| Formula | Space group | System | Method | Result |
|---|---|---|---|---|
| Al3B4P5As2 | Imm2 | -0.75% biaxial strain in the (010) plane | r2SCAN | longest Al bond length in the first coordination shell 2.371 Å; strain perpendicular to the (010) plane 0.419 % |
| In3AlSbP2As | Ima2 | +1% isotropic strain within the (001) plane | HSE06 | longest Al bond length in the first coordination shell 2.640 Å; strain perpendicular to the (001) plane -1.044 % |
| manganese aluminum boride MAB phase | - | +2.4% isotropic strain within the (100) plane | PBEsol | longest Al bond length in the first coordination shell 2.311 Å; strain perpendicular to the (100) plane -1.538 % |
| andalusite (Al2SiO5) | - | at p = 8 GPa | r2SCAN | longest Al bond length in the first coordination shell 2.007 Å; volume change -4.453 % |
| zirconium aluminum oxide (Zr3AlO) | Cmcm | +1% isotropic strain within the (001) plane | r2SCAN | longest Al bond length in the first coordination shell 2.927 Å; strain perpendicular to the (001) plane -0.760 % |
| InAl5As5Sb | Cm | under uniaxial strain of +1.6% in the [010] direction | HSE06 | longest Al bond length in the first coordination shell 2.649 Å; average transverse strain -0.397 % |
| Ta-W-Al compound Ta3WAl12 | Immm | +1% isotropic strain within the (001) plane | r2SCAN | longest Al bond length in the first coordination shell 2.881 Å; strain perpendicular to the (001) plane -0.305 % |
| AlGa3P2As2 | Cm | at 1 GPa | r2SCAN | longest Al bond length in the first coordination shell 2.443 Å; volume change -1.192 % |
| Ti-Zn-Al compound TiZn2Al5 | C2/m | +2% isotropic strain within the (010) plane | r2SCAN | longest Al bond length in the first coordination shell 3.143 Å; strain perpendicular to the (010) plane -1.162 % |
| La-Zn-Ga-Al compound LaZn2GaAl | Imm2 | +1% isotropic strain within the (001) plane | r2SCAN | longest Al bond length in the first coordination shell 2.613 Å; strain perpendicular to the (001) plane -1.032 % |
| Sc-In-Al-Ga compound Sc8In2AlGa | Imm2 | +3% isotropic strain within the (100) plane | r2SCAN | longest Al bond length in the first coordination shell 3.331 Å; strain perpendicular to the (100) plane -2.264 % |
| Ba3Sr3Ir3Al2Ga | Cm | under uniaxial strain of -1.6% in the [010] direction | r2SCAN | longest Al bond length in the first coordination shell 2.487 Å; average transverse strain 0.478 % |
| tungsten aluminum oxide (WAlO4) | C2/m | -1.2% isotropic strain within the (001) plane | HSE06 | longest Al bond length in the first coordination shell 1.906 Å; strain perpendicular to the (001) plane 1.173 % |
| Ga6AlBN4As4 | P1 | - | r2SCAN | longest Al bond length in the first coordination shell 1.857 Å |
| TiTaPt2AlCu3 | Pmm2 | -3% isotropic strain within the (001) plane | r2SCAN | longest Al bond length in the first coordination shell 2.836 Å; strain perpendicular to the (001) plane 4.674 % |
| V-Al-Fe compound V2Al5Fe | Cmmm | at p = 5 GPa | PBEsol | longest Al bond length in the first coordination shell 2.727 Å; volume change -3.545 % |
| CePd2Al3In5 | Cm | +1.5% biaxial strain in the (100) plane | PBEsol | longest Al bond length in the first coordination shell 3.040 Å; strain perpendicular to the (100) plane -1.496 % |
| Al4Se4TeS | Pmm2 | -1.5% biaxial strain in the (100) plane | r2SCAN | longest Al bond length in the first coordination shell 2.554 Å; strain perpendicular to the (100) plane 0.535 % |
| CaIrO3-type alumina | - | at p = 6 GPa | HSE06 | longest Al bond length in the first coordination shell 2.022 Å; volume change -2.631 % |
| indium aluminum gallium sulfide (In2AlGaS4) | C2 | at p = 4 GPa | PBEsol | longest Al bond length in the first coordination shell 2.264 Å; volume change -12.86 % |
| Co2Ni3Cu2Al7 | Amm2 | -2% biaxial strain in the (010) plane | r2SCAN | longest Al bond length in the first coordination shell 2.938 Å; strain perpendicular to the (010) plane 1.111 % |
| Ti-Co-Al compound Ti4CoAl3 | Cm | +0.5% isotropic strain within the (001) plane | r2SCAN | longest Al bond length in the first coordination shell 3.229 Å; strain perpendicular to the (001) plane -0.507 % |
| La-Cu-Al-Ga compound La2Cu2AlGa5 | Amm2 | under uniaxial strain of +1.2% in the [001] direction | r2SCAN | longest Al bond length in the first coordination shell 2.667 Å; average transverse strain -0.409 % |
| Ag-Al compound Ag2Al | Cmmm | under uniaxial strain of -1% in the [010] direction | r2SCAN | longest Al bond length in the first coordination shell 2.961 Å; average transverse strain 0.373 % |